With r2SCAN on HSE06 geometries, we obtain for a rhodium interstitial (Rh_i) in GaN (gallium mononitride) (charge +1, spin 1, about C3v symmetry, nucleus: Ga with 4 N at 1.94 to 1.96 Å, 3.95 Å from the atom with the most spin, mean of 3 alike) a CQ(⁶⁹Ga) of 7.11 MHz and a net unpaired spin inside the atomic Voronoi polyhedron of 0.011 electrons. Calculations on Mg on the Al site at the Σ5 (310)[001] symmetric tilt grain boundary of L1_2 Al3Sc (0.95 solute atoms per nm²) with LAK + Landauer transport (remark: the same calculation in r2SCAN missed its lab check on pure metals' clean boundaries; may not be converged) yield a segregation-induced change in GB specific resistance of 0 fΩ m², a specific resistance of 1.81 fΩ m², a mean electron reflection probability of 51.1 % and a ballistic Landauer conductance per unit area of 0.2824 ×10¹⁵ S/m². Calculations on Hf on Zn's site near the interface of amorphous HfO2 on amorphous InGaZn4O7 (4.1 Å into the amorphous InGaZn4O7 from interface 1, at a site bonded to 4 O, Fermi level at the VBM of amorphous InGaZn4O7, against hcp Hf and hcp Zn) with HISS (remark: one site in one model; a hybrid's energy for a metal is a doubtful reference; not checked against measurements) yield an E_f (q = +2) of -10.87 eV. Calculations on a surface Zr atom (bonded to 6 O, and to O of the adsorbate; 1.2 Å below the adsorbate-free surface's top heavy atom) beside adsorbed atomic O on ZrO2(-111) (monoclinic, hydroxylated, bridging OH at 4.5 nm⁻²) (coverage 0.75 per nm²) with PBEsol ΔSCF on r2SCAN+rVV10 geometries (remark: its lab check passed, but had no case like this; a bond of the surface opens; less sure for a transition metal in a compound) yield a Zr 3d5/2 core-level shift with respect to the substrate line of 0.48 eV. Calculations on GaMe3 adsorbed on fluorinated α-Al2O3(0001), with 5.1 terminal F and 5.1 bridging F per nm² (coverage 0.73 per nm², intact) with r2SCAN+rVV10 (remark: partly dissociated, with a bond stretched by over 18%; at best metastable, as a reacted form is lower in r2SCAN+rVV10; a bond of the surface opens) yield a surface deformation energy of 1.68 eV, a deformation energy of the adsorbate of 1.87 eV, an interaction energy between the deformed adsorbate and the deformed surface of -4.60 eV and an E_ads,nl (nonlocal dispersion part of the adsorption energy) of -0.35 eV. Calculations on an additional H atom in a-Ta75Si25 (in one cell, at the most stable site, with nearby atoms Ta 1.96, Ta 1.97, Ta 1.98, Ta 2.09 Å away, without zero-point energy) with DFT-r2SCAN (remark: this method missed its lab check on diffusion barriers; a learned potential made the glass) yield a dissolution energy per atom from gaseous H2 at the most stable site of -0.50 eV. With transition-state theory with Eckart tunneling on CCSD(T)//ωB97X-D3(BJ), we obtain for the gas-phase proton-transfer reaction SiH(CH3)(OCH3)2 + CH3OH → SiH(OCH3)3 + CH4 (remark: the same calculation in ωB97M-V missed its lab check on rates) a decadic logarithm of the reaction rate constant in cm³ per molecule per second at 100 °C in the high-pressure limit of -37.0, a decadic logarithm of the reaction rate constant in cm³ per molecule per second at 200 °C in the high-pressure limit of -32.5, a decadic logarithm of the reaction rate constant in cm³ per molecule per second at 300 °C in the high-pressure limit of -29.5 and a decadic logarithm of the reaction rate constant in cm³ per molecule per second at 400 °C in the high-pressure limit of -27.3. With rev-vdW-DF2, we obtain for RhCp adsorbed on Si-terminated MnP-type RhSi(011) (axes b < a < c) precovered with 15.2 Si per nm² (1.58 nm² cell) a net Bader charge of the adsorbate of -0.64 e, a ΔΦ (after minus before adsorption) of -0.30 eV and a wavenumber of the stiffest harmonic adsorbate mode of 3159 cm⁻¹. With PW6B95-D3(BJ)//ωB97X-D3(BJ), we obtain for the gas-phase abstraction Al(CH3CH(CH3)O)(CH3)2 + F → Al(CH3CH(CH2)O)(CH3)2 + HF a ΔHr(T = 298 K) of -133.1 kJ mol⁻¹. Calculations on a hafnium–nitrogen defect pair (HfIn–NO) in cubic diindium trioxide (in its lowest form at each charge) with DD-r2SCAN (remark: the pair may not be bound; not checked against measurements) yield a (+/0) level relative to the valence band maximum of 2.04 eV, a dε(+1/0)/dP, referenced to the VBM of -6 meV/GPa and a pressure coefficient of EC − ε(+1/0) of 42 meV/GPa. Calculations on nickel at the magnesium position (NiMg) in MgO (magnesium monoxide) (charge +1, spin 1/2, about D4h symmetry, nucleus: Ni with 6 O at 1.94 to 2.13 Å, part of the defect and with the most spin) with r2SCAN on HSE06 geometries (remark: transition-metal guests' couplings missed their lab check; much of the isotropic part may be the PAW potential's error; the orbital term is left out, and may be large) yield an isotropic ⁶¹Ni hyperfine interaction of 44.5 MHz. Calculations on the band of the N-C stretch of CH3 bonded to N (mixed with the N-C stretch of CH2 bonded to C and N; C-C stretch of CH3 bonded to C; the higher in wavenumber of 2 such; one mode per cell) at the reacting site after the step N-H* + Hf(NEtMe)4 → N-Hf(NEtMe)3* + HNEtMe on NH2-terminated α-cristobalite SiO2(101) (4.9 NH2/nm²) (1.6 nm² cell) with DFT-PBEsol (remark: one of several forms of this termination; the product may have lower forms) yield a mean bond distance of the stretching bonds of 1.453 angstrom. With DFT-r2SCAN, we obtain for a Zn atom (neighbours O at 1.86, 1.94, 2.05 and 2.12 Å; nearest metal Zn at 2.71 Å; 2.72 Å from the defect) at an O vacancy (charge +2; the missing O was bonded to 2 In, 1 Ga and 1 Zn; nearest metals In at 2.1 Å, Ga at 2.4 Å, In at 2.7 Å, Zn at 2.7 Å and In at 3.5 Å) in In-Ga-Zn oxide (amorphous, 2:1:1 metal atomic ratio) (remark: such values missed their lab check; a learned potential made the glass) a QCC C_Q for Zn-67 of -26.7 MHz and a ηQ of 0.87. With DFT-r2SCAN, we obtain for Pd at the bcc Mo Σ19 (116)[1-10] symmetric tilt boundary (one solute atom per 0.61 nm²) (remark: this method missed its lab check) a segregation energy at the most stable site, relative to a substitutional site in bulk Mo (negative = favorable segregation) of -1.42 eV. Calculations on the aqueous cleavage of the Si-N bond of Si(CH2SiH3)(OH)2-NHSiH3 (a cluster model of SiCN) by water (helped by NH3) (3 further explicit waters, etchant at 1 mol/L, associative path) with ωB97M-V/SMD//B3LYP-D4 (remark: this method missed its lab check) yield an E_elec(RC) rel. to isolated reactants of -47.4 kJ mol⁻¹, an electronic energy of the first transition state (Si–O bond formation with hydrogen transfer) with respect to the isolated reactants of -5.3 kJ mol⁻¹, a first-intermediate (adduct) electronic energy relative to the free reactants of -28.0 kJ mol⁻¹, an electronic energy of the second transition state (hydrogen transfer) with respect to the isolated reactants of 4.8 kJ mol⁻¹, an electronic energy of the adduct intermediate IM2 with respect to the separated reactants of -36.1 kJ mol⁻¹ and an electronic energy of TS3 (Si-N bond cleavage) relative to the separated reactants of -33.5 kJ mol⁻¹. With BEEF-vdW on rescaled rev-vdW-DF2 geometries, we obtain for TiN(100) with one N at 4.3 Å depth replaced by Zn (remark: the same calculation in rev-vdW-DF2 missed its lab check on pure metals) a substitution energy of Zn for N, Zn from solid Zn, N returned to gaseous NH3 minus 3/2 H2 of 6.20 eV. With DFT-r2SCAN, we obtain for an O atom (bonded to 4 Ga; 3.41 Å from the defect) at interstitial H (charge -1; as a hydroxyl; nearest metals Ga at 2.4 Å, Ga at 2.6 Å, Ga at 2.8 Å, Ga at 2.8 Å and Ga at 2.9 Å) in amorphous Ga2O3 (remark: not checked against measurements; a learned potential made the glass; metals trap two of the electrons; without the cell's charged background, about 0.2 eV higher per unit of positive charge; with the core hole its sign may differ) an O 1s binding energy shift in the initial-state approximation, relative to the O mean in the pristine film of 0.28 eV and an initial-state O 1s core-level binding energy shift relative to the same atom in the defect-free structure of -0.02 eV. With DFT-HSE06, we obtain for P on Si's site next to Ti on Si's site in 4H-SiC (P63mc) (4H polytype, charge 0, spin 1/2, on the quasi-cubic site of Si and the quasi-cubic site of Si, about C1 symmetry, nucleus: Ti with 4 C at 2.02 to 2.11 Å, part of the defect and with the most spin) (remark: not checked against measurements) an e²qQ/h of ⁴⁷Ti of 29.9 MHz and a quadrupolar asymmetry parameter ηQ of 0.33. Calculations on a Zn atom (bonded to 3 O and 1 H; to 4 O without the defect; 1.69 Å from the defect) at interstitial H (charge -1; as H on metal; nearest metals Ga at 1.7 Å, Zn at 1.7 Å, Ga at 2.5 Å, In at 3.5 Å and In at 3.6 Å) in In-Ga-Zn oxide (amorphous, 2:3:1 metal atomic ratio) with DFT-r2SCAN (remark: such values missed their lab check; a learned potential made the glass; usually not the lowest form at this charge; includes a lasting rearrangement of the glass) yield a QCC C_Q for Zn-67 of -16.7 MHz and a ηQ of 0.67. Calculations on a Ga atom (bonded to 4 O; 3.24 Å from the defect) at interstitial H (charge -1; as H on metal; nearest metals Ga at 1.6 Å, Zn at 1.9 Å, Ga at 3.0 Å, Ga at 3.2 Å and Ga at 3.2 Å) in amorphous Ga-Zn oxide (Ga:Zn = 5:1) with DFT-r2SCAN (remark: such values missed their lab check; a learned potential made the glass; usually not the lowest form at this charge) yield a nuclear quadrupole coupling constant C_Q of ⁷¹Ga of 11.9 MHz and a ηQ of 0.51. With DFT-r2SCAN, we obtain for W substituting for Al at the Σ9 (221)[1-10] symmetric tilt grain boundary in CsCl-type RuAl (one solute atom per 0.80 nm²) (remark: not checked against measurements; the fracture surfaces are metastable) a change in ideal work of separation per segregant atom, Rice-Wang thermodynamic model, segregant at its most favourable site on either fracture surface (negative if embrittling) of -0.26 eV, a ΔW_sep per unit area with the solute on its preferred fracture surface, at the most stable site of -0.05 J m⁻² and a ΔE_seg,surf vs substitutional site in bulk RuAl, most stable site on either fracture surface, negative if bound of 0.13 eV. With LAK on r2SCAN geometries, we obtain for an In atom (bonded to 4 O; to 5 O without the defect; 2.33 Å from the defect) at an O vacancy with one H 3.2 Å away (charge -1; as H on metal; the missing O was bonded to 1 In, 1 Ga and 1 Zn; the metals nearest to the vacant site are In at 1.7 Å, In at 2.0 Å, In at 2.3 Å, Zn at 2.3 Å and Zn at 3.7 Å) in amorphous In-Ga-Zn oxide (In:Ga:Zn = 5:1:6) (remark: such values missed their lab check, which had only other elements; a learned potential made the glass; the structure isn't a minimum in HSE06; metals trap two of the electrons, and in HSE06 such forms are almost never as stable as charge +1) a C_Q (e²qQ/h) of ¹¹⁵In of 216 MHz. With HSE06 on r2SCAN geometries, we obtain for an O atom (bonded to 3 Ga; 3.01 Å from the defect) at an O vacancy with one H 3.4 Å away (charge +1; as H on metal; the missing O was bonded to 2 Ga and 1 Zn; the metals nearest to the vacant site are Ga at 1.7 Å, Ga at 2.0 Å, Zn at 2.1 Å, Ga at 3.3 Å and Zn at 3.4 Å) in amorphous Ga-Zn oxide (Ga:Zn = 2:1) (remark: such values missed their lab check; a learned potential made the glass) a NQCC C_Q for ¹⁷O of 4.45 MHz. With transition-state theory on ωB97M(2)//PBE0-D3(BJ) with Lindemann falloff, we obtain for the gas-phase reaction Cu(Me-amd) → CuH + CH3NC(CH3)NCH2 (Me-amd: N,N'-dimethylacetamidinate) (remark: the same calculation in ωB97M-V missed its lab check on main-group rates; the saddle lies below the separated products) a log k upper limit (base 10, k in s⁻¹) at 300 °C and 100 Pa N2 of 2.3.